Simulation summary

Si(100)-(2×1) surface with every surface dimer terminated by one Cl per atom, etch step (*Si)2SiCl2 + Cl(g) → (*Si)SiCl3 + *Si• (Cl• breaking the Si-Si back bond; once the site has reacted with 1 Cl2), 1.18 nm² supercell by transition-state theory on HSE06-D3(BJ)//r2SCAN+rVV10 (remark: this method missed its lab check on barriers; includes the strain of a crowded layer; semilocal DFT tends to lower or remove radicals' barriers; the path was followed in a higher electronic state; the saddle may be that of another motion) -> log10 of the surface reaction rate constant in s⁻¹ at 25 °C, from the adsorbed state 9.7, log10 of the surface reaction rate constant in s⁻¹ at 250 °C, from the adsorbed state 10.8, log10 of the surface reaction rate constant in s⁻¹ at 600 °C, from the adsorbed state 11.3